Computed values

At the PBE level, Ge₂SiN₄ in I-42d shows a unit-cell parameter a of 6.787 angstrom and a c lattice constant of 6.659 angstrom.

At the PBEsol level, IrRu in P-6m2 shows a D(E) averaged from about 0.2 eV below to about 0.2 eV above EF of 0.914 states/eV per atom and a Fermi velocity averaged over the Fermi surface of 5.299 10⁵ m/s.

According to AM05, the (010) surface of NaLiGa8 in C2/m (8.4 Å film) has a workfunction of 3.6 eV.

At the PBEsol level, neutral O at an interstitial site (Oᵢ) in GaCuS₂ in R-3m (28 atoms per supercell) shows a D(E) averaged from about 0.4 eV below to about 0.4 eV above EF of 0.211 states/eV per atom.

At the PBE level, Sn₃Si₄Ge in Cm shows a formation energy of 0.2 eV per atom.

When GaP0.5As0.5 (alloy, F-43m) is measured, the smallest direct gap is 2.04 eV (polycrystal, 1e+17 carriers per cm³, 300 K, electroreflectance). At the HSE06@PBE level, Ga₂PAs in Pmc2₁ shows a calculated smallest direct gap of 1.627 eV.

According to AM05, the (110) surface of α-MoSi2 in I4/mmm (9.1 Å film) has a D(E) averaged from about 0.2 eV below to about 0.2 eV above EF of 0.556 states/eV per atom.

According to r²SCAN, a two-dimensional structure of MoSeTe has a highest phonon frequency at q = 0 for the cell used in the calculation of 324.1 cm^-1.

According to MACE-MPA-0 (machine-learned potential), a (100) slab of Li₃SbO₄ in I4/mmm (thickness t = 8.3 Å) has a surface energy of 0.5 J/m2.

According to LDA, a two-dimensional structure of alpha-PtO₂ in P-3m1 (3-layer stack) has an ionization potential (IP) of 7.2 eV.

According to SevenNet-l3i5 (machine-learned potential), a neutral Ga-on-Al antisite (site 1 of 2) in ScGaAl2O6 in R3 (40-atom cell, from the pure elements) has an energy of formation of 3.0 eV.

According to PBE, a (111) surface slab of Mo (approx. thickness 13 Å, Au instead of the outermost Mo) has a ⟨dNN⟩ of 2.671 angstrom, a vertical distance between the top and bottom atoms of 12.00 angstrom and a minimum distance d_min from a substitution site to any atom in the rest of the slab of 2.817 angstrom.

At the SevenNet-l3i5 (machine-learned potential) level, a (110) slab of anatase-type IrO₂ (thickness t = 6.8 Å) shows a surface energy of 1.2 J/m2.

At the r2SCAN+rVV10 level, a neutral Se-on-Te antisite (site 2 of 4) in SnGe4SeTe4 in Cm (30-atom cell, from the pure elements) (remark: doubtful: it includes the strain energy of another functional's geometry) shows an energy of formation of -0.1 eV.

According to PBEsol, a neutral Pb vacancy (VPb) in galena (PbS) in Fm-3m (supercell size: 32 atoms, chemical potential limit: S-rich) has an energy of formation of 1.3 eV.

According to PBE+D3(BJ), Sb on the Se site (SbSe) (site 1 of 3) in Sn₄S₅Se₃ in P1 (1 out of 6) (remark: doubtful) has a net spin magnetic moment per cell of 0.222 μ_B and a maximum site-projected spin moment of 0.043 μ_B.

According to PBE, NbTaK₂O₆ in R3m has a formation energy of -2.6 eV per atom.

According to MACE-MPA-0 (machine-learned potential), a neutral In vacancy (VIn) in Cu₃InO₂ in R-3m (24-atom cell, chemical potentials of the pure elements) has an energy of formation of 0.4 eV.

According to MACE-MPA-0 (machine-learned potential), Sn on the In site (SnIn) in AlInN₂ in R3m (1 out of 7) has a ΔE_sub of -0.4 eV.

According to HSE06@PBE, the (010) surface of Ge2N2O in Cmc21 (8.7 Å film) has a calculated smallest direct gap of 2.954 eV.

At the HSEsol level, a neutral O vacancy (VO) (6-fold site) in orthorhombic NbKO₃ (30 atoms per supercell) shows a calculated largest gap near EF of 2.764 eV and a calculated highest occupied to lowest unoccupied eigenvalue gap of 0.000 eV.

At the PBEsol level, a (001) slab of CuCo in P2/m (thickness t = 12.1 Å) shows a D(E) averaged from about 0.2 eV below to about 0.2 eV above EF of 0.902 states/eV per atom, a spin polarization ratio near the Fermi energy of -63.03 % and a maximum site-projected spin moment of 1.679 μ_B.

At the r²SCAN level, Ru₂TaTi in P4/mmm shows a formation energy of -0.6 eV per atom.

According to PBEsol, a neutral Si-on-Ge antisite (SiGe) in Si₂GeSn in R3m (28 atoms per supercell) has a mean outward displacement of first-shell atoms from the defect site of -0.045 angstrom and a maximum host-atom displacement Δr_max of 0.047 angstrom.

According to SevenNet-0 (machine-learned potential), CrPAs in C2/m (remark: doubtful: it relaxed to a cell whose proportions differ from the given one's by over 8%; without LO-TO splitting) has a highest-frequency Γ mode without LO–TO splitting of 442 cm^-1.

At the LDA level, SiC₃ in P-4m2 (remark: doubtful: the cell and its end members may not have kept one structure) shows a ΔE_mix vs. Fd-3m C and Fd-3m Si of 408.8 meV per atom.

According to r²SCAN, a (11-20) slab of norsethite MgBaC₂O₆ in R-3m (thickness t = 5.1 Å) (remark: doubtful: it includes the strain energy of another functional's geometry) has a surface energy of 0.9 J/m2.

At the PBEsol level, a (11-20) slab of FeLiSSe in P3m1 (thickness t = 5.3 Å) (remark: doubtful: it includes the strain energy of another functional's geometry) shows a surface energy of 0.2 J/m2.

At the PBEsol level, a (11-20) slab of CdGeN₂ in P3m1 (thickness t = 8.2 Å) shows a surface energy of 0.7 J/m2.

According to PBEsol, a (10-11) slab of GeSb₂Se₂Te₂ in R-3m (thickness t = 10.6 Å) has an ionization potential (IP) of 4.5 eV.

At the HSE06 level, a neutral Al vacancy (VAl) (site 2 of 2) in Al₄ZnMnTe₈ in P1 (28 atoms per supercell) shows a calculated largest gap near EF of 1.026 eV, a calculated highest occupied to lowest unoccupied eigenvalue gap of 0.131 eV, a net spin magnetic moment per cell of 7 μ_B and a maximum site-projected spin moment of 4.269 μ_B.

At the HSE06+D3(BJ) level, the (11-20) surface of Cd2SSe in P3m1 (4.3 Å film) shows a calculated smallest direct gap of 3.173 eV.